* In2Te3 (P61, no. 169): PBE calculated band gap 0.84 eV [experimental value: In2Te3 (α, F-43m): band gap = 1.2 eV (0 K)]
* Mn2SbBi (Amm2, no. 38): PBE largest spin moment on one atom 3.300 μB
* Ga4AlBSb6 (Cm, no. 8): MACE-MPA-0 (machine-learned potential) shear modulus (Hill average) 26.02 GPa, Young's modulus (Hill average) 67.28 GPa
* Hg2ClI (I4mm, no. 107): r2SCAN+D3(BJ) hole mass (harmonic mean over directions) 0.829 m_e
* CdZnO2 (Pmc21), +0.5% uniaxial strain along [100]: PBE lattice constant a 3.457 Å, lattice constant b 6.058 Å, lattice constant c 5.572 Å, density 5.971 g/cm³, mean distance to the nearest neighbour 2.058 Å, shortest distance from Cd to its first shell of neighbours 2.214 Å
* anti-CdCl2-type Cs2O, +1.2% biaxial strain in the (0001) plane: r2SCAN (remark: without LO-TO splitting) highest zone-center phonon frequency 272 cm⁻¹
* YAl2N3 (P3m1, no. 156): GW (G0W0 from PBE) calculated smallest direct gap 3.589 eV
* CuAl (P-6m2, no. 187): PBE (remark: without LO-TO splitting) highest zone-center phonon frequency 300 cm⁻¹